| Formula | Symmetry | Method | Remark | Result |
|---|---|---|---|---|
| CaGe2 | P-3m1 | r2SCAN+rVV10 | - | elongation of the Wulff shape 1.07; Wulff shape flatness 1; ⟨γ⟩_Wulff 0.834 J/m2; 5 nm particle formation energy -0.402 eV per atom; Wulff crystal sphericity 0.95 |
| Y<sub>2</sub>WO<sub>6</sub> | No. 19 | r²SCAN | - | elongation of the Wulff shape 1.18; Wulff shape flatness 1.02; Wulff area fraction of the main facet family 80 %; ⟨γ⟩_Wulff 0.95 J/m2; 5 nm particle formation energy -3.192 eV per atom |
| Cd<sub>2</sub>SeS | No. 115 | r2SCAN+rVV10 | - | elongation of the Wulff shape 1; Wulff shape flatness 1.01; Wulff area fraction of the main facet family 64 %; ⟨γ⟩_Wulff 0.52 J/m2; 5 nm particle formation energy -0.635 eV per atom; Wulff crystal sphericity 0.92 |
| Ba<sub>2</sub>ZnIn<sub>3</sub> | No. 8 | r2SCAN+rVV10 | - | elongation of the Wulff shape 1.32; Wulff shape flatness 1.03; ⟨γ⟩_Wulff 0.67 J/m2; 5 nm particle formation energy -0.382 eV per atom; Wulff crystal sphericity 0.90 |
| Na4F3 | R-3m | r²SCAN | - | elongation of the Wulff shape 1.07; Wulff shape flatness 1; ⟨γ⟩_Wulff 0.28 J/m2; 5 nm particle formation energy -2.442 eV per atom; Wulff crystal sphericity 0.826 |
| Zr<sub>5</sub>Pb<sub>2</sub>C<sub>3</sub> | No. 166 | r²SCAN | - | elongation of the Wulff shape 1.03; Wulff shape flatness 1; Wulff area fraction of the main facet family 36.9 %; ⟨γ⟩_Wulff 1.65 J/m2; 5 nm particle formation energy -0.621 eV per atom; Wulff crystal sphericity 0.92 |
| MgZnSn<sub>2</sub>As<sub>4</sub> | No. 82 | r2SCAN+rVV10 | - | elongation of the Wulff shape 1.03; Wulff shape flatness 1; Wulff area fraction of the main facet family 32 %; ⟨γ⟩_Wulff 0.81 J/m2; 5 nm particle formation energy -0.151 eV per atom; Wulff crystal sphericity 0.96 |
| Ti<sub>5</sub>Te<sub>4</sub> | No. 87 | r2SCAN+rVV10 | - | elongation of the Wulff shape 2.25; Wulff shape flatness 1; Wulff area fraction of the main facet family 67 %; ⟨γ⟩_Wulff 0.655 J/m2; 5 nm particle formation energy -0.666 eV per atom; Wulff crystal sphericity 0.83 |
| KC<sub>4</sub>O<sub>3</sub>N<sub>2</sub>H<sub>4</sub>Br | No. 14 | r²SCAN | - | elongation of the Wulff shape 1.261; Wulff shape flatness 1.67; Wulff area fraction of the main facet family 26 %; ⟨γ⟩_Wulff 0.14 J/m2; 5 nm particle formation energy -0.749 eV per atom; Wulff crystal sphericity 0.85 |
| Ti<sub>2</sub>Si<sub>3</sub> | No. 69 | r²SCAN | - | elongation of the Wulff shape 1.15; Wulff shape flatness 1.11; Wulff area fraction of the main facet family 37 %; ⟨γ⟩_Wulff 1.483 J/m2; 5 nm particle formation energy -0.377 eV per atom; Wulff crystal sphericity 0.95 |
| LaRhPt<sub>2</sub> | No. 166 | r²SCAN | - | elongation of the Wulff shape 1; Wulff shape flatness 1.03; Wulff area fraction of the main facet family 19 %; ⟨γ⟩_Wulff 1.555 J/m2; 5 nm particle formation energy -0.665 eV per atom; Wulff crystal sphericity 0.98 |
| spinel Lu<sub>2</sub>MnS<sub>4</sub> | - | r²SCAN | with most of the surface rearranged | elongation of the Wulff shape 1; Wulff shape flatness 1; Wulff area fraction of the main facet family 59 %; ⟨γ⟩_Wulff 0.743 J/m2; 5 nm particle formation energy -1.846 eV per atom; Wulff crystal sphericity 0.92 |
| V<sub>4</sub>GaC<sub>2</sub> | No. 63 | r²SCAN | - | elongation of the Wulff shape 1.03; Wulff shape flatness 1.1; Wulff area fraction of the main facet family 50 %; ⟨γ⟩_Wulff 2.34 J/m2; 5 nm particle formation energy -0.311 eV per atom; Wulff crystal sphericity 0.90 |
| orthorhombic LaScO<sub>3</sub> | No. 62 | r²SCAN | - | elongation of the Wulff shape 1.023; Wulff shape flatness 1.02; Wulff area fraction of the main facet family 59 %; ⟨γ⟩_Wulff 1.28 J/m2; 5 nm particle formation energy -3.696 eV per atom; Wulff crystal sphericity 0.93 |
| Sr<sub>4</sub>Ca<sub>3</sub>Al<sub>5</sub> | No. 194 | r2SCAN+rVV10 | with most of the surface rearranged | elongation of the Wulff shape 1.31; Wulff shape flatness 1; Wulff area fraction of the main facet family 59 %; ⟨γ⟩_Wulff 0.54 J/m2; 5 nm particle formation energy 0.066 eV per atom; Wulff crystal sphericity 0.95 |
| Fe<sub>5</sub>Ni<sub>3</sub> | No. 65 | r²SCAN | - | elongation of the Wulff shape 1.01; Wulff shape flatness 1.01; Wulff area fraction of the main facet family 36 %; ⟨γ⟩_Wulff 2.437 J/m2; 5 nm particle formation energy 0.169 eV per atom; Wulff crystal sphericity 0.96 |